Simulation summary

scalar-relativistic r²SCAN run on an isolated pair of neutral Ge and As atoms, lowest electronic state found, positive if the As end is positive finished: dipole moment (0.25 Å apart) = 1.25 D, dipole moment (0.3 Å apart) = 0.99 D, dipole moment (0.35 Å apart) = 0.76 D, dipole moment (0.4 Å apart) = 0.57 D, dipole moment (0.45 Å apart) = 0.75 D, dipole moment (0.5 Å apart) = 0.41 D
r²SCAN+rVV10 run on MFM capacitor at 0 V (ferroelectric: Pca21 Hf0.5Zr0.5O2 (111), both electrodes: Rh (111)), 8 cation planes thick, ordered alloy, fcc Rh strained to fit the film, abrupt single-domain model, polarization counted from cubic fluorite, at the interface that the polarization points away from (remark: not checked against measurements) finished: distance from the film's outermost cations to the electrode's first plane = 2.87 Å, buckling of the electrode's first plane = 0.13 Å, Bader charge of the nearer half of the electrode = 0.93 e/nm², mean Bader charge of the film's outermost O = -1.23 e, greatest height of the film's O beyond its outermost cations = 0.98 Å
DFT (PBEsol) run on wurtzite AlN (P63mc), migration of the Ga_{Al}–V_{Al} pair, path: the lowest for long-range travel within one plane, charge -3 (remark: a rival form or path lies close; not checked against measurements) finished: lowest principal value of the saddle's elastic dipole less the ground state's orientation average (positive if it expands the crystal) = -13.6 eV, middle principal value of the saddle's elastic dipole less the ground state's orientation average (positive if it expands the crystal) = -1.6 eV, highest principal value of the saddle's elastic dipole less the ground state's orientation average (positive if it expands the crystal) = 3.7 eV
optB88-vdW//r²SCAN+rVV10 run on amorphous HfO2 with 6.7 OH per nm² plus the O-MoO2Cl* groups left by O-H* + MoO2Cl2 → O-MoO2Cl* + HCl, H2 adsorbed, 1.19 nm² cell (remark: not checked against measurements; one patch of a glass that a learned potential made) finished: molecular adsorption energy (negative if bound) = -0.13 eV
PBE0-D3(BJ)//ωB97X-D3(BJ) run on the gas-phase dissociation TiCp(NMe2)3 → TiCp(NMe2)2 + NMe2 (remark: not checked against measurements) finished: bond dissociation energy at 0 K = 2.62 eV
r²SCAN+rVV10//rev-vdW-DF2 run on the reaction SiCl3* → SiCl2* + Cl* on Ru(0001) (remark: not checked against measurements) finished: reaction energy (each species adsorbed separately) = -0.92 eV
ωB97M-V//ωB97X-D3(BJ) run on gaseous Si(CF3)F, name: fluoro(trifluoromethyl)silicon finished: adiabatic electron affinity = 1.28 eV
r²SCAN with HSE06 band edges run on Zn2SnO4 (P4122), Hf on Sn's site, in the growth that favours it most, with chemical potentials relative to the elements of -5.8 eV for Hf and 0 eV for Sn (remark: not checked against measurements) finished: formation energy with Fermi level at valence band top (charge 0) = 0.60 eV, formation energy with Fermi level in mid gap = 0.60 eV
B2GP-PLYP-D3(BJ)//ωB97X-D3(BJ) run on the gas-phase dissociative ionization e⁻ + C2F5Br → C2F5⁺ + Br + 2 e⁻, parent molecule: bromopentafluoroethane (remark: this method's mean absolute error is over its lab check's limit) finished: thermochemical threshold energy at 0 K = 12.09 eV
CCSD(T)//ωB97X-D3(BJ) run on gaseous ZrF(NH2), name: amidofluorozirconium (remark: not checked against measurements; a ground state's spin is unsure) finished: vertical ionization energy = 6.73 eV, adiabatic ionization energy = 6.50 eV, vertical electron affinity = 0.86 eV, adiabatic electron affinity = 0.94 eV
rev-vdW-DF2//r²SCAN+rVV10 run on bare IrO2(110) surface, etch step Cl2(g) → 2 Cl (each on 1 Ir) (Cl2 breaking its Cl-Cl bond), 1.20 nm² cell (remark: not checked against measurements; its electronic state is in doubt; the saddle may be that of another motion) finished: reverse barrier = 2.38 eV
DFT (r2SCAN) run on amorphous InGaZnO4 cooled from the melt at 270 K/ps, O atom (bonded to 2 In and 2 Zn; to 1 In and 2 Zn without the defect; 1.89 Å from the defect) at an O vacancy (charge 0; the missing O was bonded to 1 In, 1 Ga and 2 Zn; nearest metals Zn at 1.7 Å, Zn at 1.7 Å, Ga at 1.7 Å, In at 2.4 Å and In at 3.4 Å) (remark: not checked against measurements; a learned potential made the glass; includes a lasting rearrangement of the glass; with the core hole its sign may differ) finished: initial-state O 1s binding-energy shift (relative to its element's mean in the defect-free film) = 0.10 eV, initial-state O 1s binding-energy shift (relative to the same atom without the defect) = 0.56 eV